Calculations on strontium lanthanum molybdenum oxide (Sr₂LaMoO₆) (P2₁/c) with r2SCAN+U yield a second-order elastic constant C11 of 196 GPa, a second-order elastic constant C12 of 116 GPa, a second-order elastic constant C13 of 74.9 GPa, a second-order elastic constant C22 of 214 GPa, a second-order elastic constant C23 of 76.6 GPa and a second-order elastic constant C33 of 217 GPa. Calculations on barium manganese selenide (BaMn₄Se₈) (R3̄m) with r2SCAN+rVV10 yield a second-order elastic constant C11 of 67.1 GPa, a second-order elastic constant C12 of 24.8 GPa, a second-order elastic constant C13 of 11.9 GPa, a second-order elastic constant C33 of 39.0 GPa, a second-order elastic constant C44 of 2.8 GPa and a second-order elastic constant C14 of 3.2 GPa. Calculations on W3MoTe6Se2 (P3m1) with r2SCAN+rVV10 yield a second-order elastic constant C11 of 152 GPa, a second-order elastic constant C12 of 30.7 GPa, a second-order elastic constant C13 of 11.5 GPa, a second-order elastic constant C33 of 45.9 GPa, a second-order elastic constant C44 of 17.9 GPa and a second-order elastic constant C14 of 0.0 GPa. With r2SCAN meta-GGA, we obtain for ordered W₀.₅Mo₀.₅ (Cmmm) a second-order elastic constant C44 of 172 GPa, a second-order elastic constant C55 of 128 GPa and a second-order elastic constant C66 of 129 GPa. Calculations on Ba₂Cd(BO₃)₂ (C2/m) with r2SCAN meta-GGA yield a second-order elastic constant C46 of 6.5 GPa. With r2SCAN meta-GGA, we obtain for intermetallic Sc₃ZrFe₈ (R3m) a second-order elastic constant C11 of 241 GPa, a second-order elastic constant C12 of 83.4 GPa, a second-order elastic constant C13 of 76.5 GPa, a second-order elastic constant C33 of 248 GPa, a second-order elastic constant C44 of 70.7 GPa and a second-order elastic constant C14 of -11.1 GPa. With r2SCAN meta-GGA, we obtain for intermetallic Nb₁₂WAl₃ (Pmmm) a second-order elastic constant C44 of 57.1 GPa, a second-order elastic constant C55 of 38.5 GPa and a second-order elastic constant C66 of 54.1 GPa. With r2SCAN meta-GGA, we obtain for intermetallic Co₄Rh (I4/m) a second-order elastic constant C16 of -36.5 GPa.